First-principles data

Th2N2Se in P-3m1, under uniaxial strain of -1% in the [1-100] direction / PET-OMat-S (machine-learned potential) / strain energy per atom 0.864 meV atom⁻¹ / uniaxial stress σ (positive in tension) -1.346 GPa
ScNaTe2 in P-421m / PET-OMAD-S (machine-learned potential) / frequency of the lowest Γ-point optical mode (negative values denote imaginary frequencies) -57.62 cm-1
ordered Ge0.875Si0.125 in R3m / HSE06 / calculated lowest direct bandgap 0.860 eV
Mg3BN3 (magnesium boron nitride) in P4/mmm / LDA (remark: doubtful: the gap is so narrow that the bands may be inverted) / directional harmonic mean hole mass ⟨1/mh*⟩⁻¹ 1.045 m_e
ordered Ge0.125Si0.875 in P-43m, ε = +2.4% along [111], all other strain components zero / Tersoff (force field) / strain energy per atom 6.646 meV atom⁻¹ / uniaxial stress σ (positive in tension) 4.299 GPa
PbZnAsSb in Cc, in the unit cell of ZnSnAsSb / r2SCAN / D(E) averaged from about 0.2 eV below to about 0.2 eV above EF 0.051 states/eV per atom
BaMgSe2 (barium magnesium selenide) in Cmcm, in the unit cell of BaMgS2 / GW (G₀W₀@PBEsol) / calculated energy gap 2.76 eV
FeBaAsO6 in P312 / PBEsol+DMFT (remark: not the ground state) / highest long-lived on-site d-electron moment in the paramagnetic (PM) phase 2.899 μ_B / largest equal-time local magnetic moment of any d shell 3.158 μ_B
tetragonal silver gallium sulfide, under uniaxial strain of -0.75% in the [001] direction / N12 / calculated energy gap 1.46 eV [experimental value: unstrained AgGaS2 (I-42d): band gap = 2.6 eV]
ordered Hf0.5Zr1.5CAs in P3m1 / PBEsol / average volume per atom 15.9 Å³ per atom
GaCdSbSe in R3m, -2% (0001) biaxial strain / HSE06 / calculated energy gap 0.86 eV
Mg4LaY in F-43m, -4.5% biaxial strain in the (110) plane, other dimensions held / HSE06 / D(E) averaged from about 0.2 eV below to about 0.2 eV above EF 0.726 states/eV per atom / strain energy per atom 36.42 meV atom⁻¹ / direction-averaged in-plane stress σip (positive for tension) -5.189 GPa